DFT results

Ag at the Σ13 (510) symmetric tilt grain boundary about [001] in fcc Cu, Cu-site substitution, d = 2.2 Å from the GB plane, GB area per solute 0.98 nm² / r²SCAN (remark: this method missed its lab check) / segregation energy from a substitutional site in bulk Cu (negative if bound) -0.23 eV